At the transition-state theory on ωB97M-V//r2SCAN+rVV10 level, the reaction [C2H5O]* + HfCl4 → Cl* + [C2H5O]HfCl3 at a full inhibitor layer of ethanol (bound by EtOH + OH* → C2H5O* + H2O; 5.9 per nm²) on amorphous HfO2 with 6.7 OH/nm² (1.19 nm² supercell, gas pressure 10 Pa) (remark: not checked against measurements; from a constrained structure, not a true saddle; one patch of a glass that a learned potential made; the top may be a constrained point on the way into the layer; with estimated vibrations) shows an Arrhenius E_a of the reaction from the adsorbed state at 250 °C of 0.46 eV, a common logarithm of the forward reaction rate coefficient (per second, from the adsorbed state) at 250 °C of 7.6 and a log10 of the reaction probability at 250 °C of -3.8.
At the transition-state theory on r2SCAN+rVV10 level, the reaction OH* + HexSH → C6H13S* + H2O (HexSH = hexanethiol) on methylated amorphous SiO2 with 2.8 Si-CH3/nm² and 1.4 OH/nm² (model of SiOCH) (1.45 nm² supercell, gas pressure 10 Pa) (remark: this method missed its lab check on sticking probabilities; one patch of a glass that a learned potential made; the slab may have a lower form) shows an Arrhenius E_a of the reaction from the adsorbed state at 250 °C of 1.65 eV, a base-10 logarithm of the Arrhenius A factor for reaction from the adsorbed precursor state in s⁻¹ at 250 °C of 11.9, a common logarithm of the forward reaction rate coefficient (per second, from the adsorbed state) at 250 °C of -4.0, a log10 of the backward rate constant (s⁻¹) at 250 °C of 3.2 and a log10 of the reaction probability at 250 °C of -14.4.
At the transition-state theory on optB88-vdW//r2SCAN+rVV10 level, the reaction Ru(cymene)(chd) → C16H21Ru* + H* (by C-H scission; Ru(cymene)(chd) = (1,3-cyclohexadiene)(p-cymene)ruthenium) at a full inhibitor layer of aniline (bound by aniline → C6H6N* + ½ H2; 1.9 per nm²) on bare Ru(0001) surface (1.57 nm² supercell, gas pressure 10 Pa) (remark: not checked against measurements; with estimated vibrations) shows an Arrhenius E_a of the reaction from the adsorbed state at 250 °C of 0.74 eV, a common logarithm of the forward reaction rate coefficient (per second, from the adsorbed state) at 250 °C of 5.1, a log10 of the backward rate constant (s⁻¹) at 250 °C of 9.5 and a log10 of the reaction probability at 250 °C of -2.3.
At the transition-state theory on rev-vdW-DF2//r2SCAN+rVV10 level, the reaction N-H* + Ti(NMe2)4 → N-Ti(NMe2)3* + HNMe2 (Ti(NMe2)4 = tetrakis(dimethylamido)titanium) at a full inhibitor layer of acetic acid (bound by AcOH + NH2* → C2H3O2* + NH3; 4.3 per nm²), less one molecule per cell, on amorphous Si3N4 with surface densities of 4.3 NH2 and 4.3 NH per nm² (1.16 nm² supercell, gas pressure 10 Pa) (remark: not checked against measurements; from a constrained structure, not a true saddle; its edge-sharing tetrahedra may be unusually reactive; one patch of a glass that a learned potential made; the slab has a lower form; with estimated vibrations) shows an Arrhenius E_a of the reaction from the adsorbed state at 250 °C of 0.88 eV, a common logarithm of the forward reaction rate coefficient (per second, from the adsorbed state) at 250 °C of 2.4, a log10 of the backward rate constant (s⁻¹) at 250 °C of 11.5 and a log10 of the reaction probability at 250 °C of -10.8.
At the transition-state theory on HSE06-D3(BJ)//r2SCAN+rVV10 level, the reaction OH* + pyrrole → NC4H4* + H2O on amorphous Al2O3 with 7.2 OH per nm² (1.11 nm² cell, gas at 10 Pa) (remark: r2SCAN+rVV10 missed its lab check on sticking probabilities; includes a surface proton's move; one patch of a glass that a learned potential made; other bonds change too; the slab has a lower form) shows an Arrhenius E_a of the reaction from the adsorbed state at 250 °C of 0.98 eV and a common logarithm of the forward reaction rate coefficient (per second, from the adsorbed state) at 250 °C of 2.1.
According to transition-state theory on r2SCAN+rVV10, the reaction [C2H5S]* + HfCl4 → Cl* + [C2H5S]HfCl3 at a full inhibitor layer of diethyl disulfide (bound by Et2S2 → 2 C2H5S*; 2.7 per nm²) on bare W(110) surface (1.48 nm² supercell, gas pressure 10 Pa) (remark: not checked against measurements; from a constrained structure, not a true saddle; with estimated vibrations) has an Arrhenius E_a of the reaction from the adsorbed state at 250 °C of 0.64 eV, a base-10 logarithm of the Arrhenius A factor for reaction from the adsorbed precursor state in s⁻¹ at 250 °C of 11.8, a common logarithm of the forward reaction rate coefficient (per second, from the adsorbed state) at 250 °C of 5.6, a log10 of the backward rate constant (s⁻¹) at 250 °C of 7.7 and a log10 of the reaction probability at 250 °C of -8.3.